First-principles data

According to r²SCAN+rVV10, the band of the O-H stretch of weakly hydrogen-bonded OH bonded to Si (the 3rd highest in wavenumber of 3 such; one mode per cell) at the reacting site after the step Hf-O-H* + TiCl4 → Hf-O-TiCl3* + HCl (earlier: HfCl4 binds at O-H and loses Cl as HCl, then H2O replaces the grafted group's Cl with OH, releasing HCl (three times)) on (101) surface of α-cristobalite SiO2 with 4.9 Q³ silanols/nm² (1.6 nm² supercell) (remark: such values missed their lab check in r2SCAN+rVV10; the product may have lower forms; rough for a hydrogen-bonded group) has an anharmonic wavenumber (Morse estimate) of 3401 cm-1.